nitrogen at the symmetric [001] tilt boundary Σ13 (510) of bcc tungsten, interstitial, 3.91 solute atoms per nm²
functional: r²SCAN + Landauer transport
remark: this method missed its lab check on pure metals' clean boundaries; the solute changed the boundary's structure; may not be converged
specific resistance added to the clean boundary's: 0.674 fΩ m²
specific resistance: 1.46 fΩ m²
mean electron reflection probability: 56.2 %
Landauer conductance per area: 0.3847 ×10¹⁵ S/m²

manganese at the Σ3 (111) coherent twin boundary with a [1$\bar{1}$0] tilt axis in fcc iridium, substituting for Ir, 3.12 solute atoms per nm²
functional: PBEsol + Landauer transport
remark: the same calculation in r2SCAN missed its lab check on pure metals' clean boundaries; what a magnetic solute adds depends strongly on the functional; may not be converged
specific resistance added to the clean boundary's: 0.151 fΩ m²
specific resistance: 0.248 fΩ m²
mean electron reflection probability: 32.2 %
Landauer conductance per area: 1.298 ×10¹⁵ S/m²

Mg-doped Σ3 (112)[1$\bar{1}$0] symmetric tilt grain boundary of fcc Rh, substituting for Rh, 1.41 solute atoms per nm²
functional: r²SCAN + Landauer transport
remark: this method missed its lab check on pure metals' clean boundaries; may not be converged
specific resistance added to the clean boundary's: 0.038 fΩ m²
specific resistance: 0.405 fΩ m²
mean electron reflection probability: 48.4 %
Landauer conductance per area: 1.193 ×10¹⁵ S/m²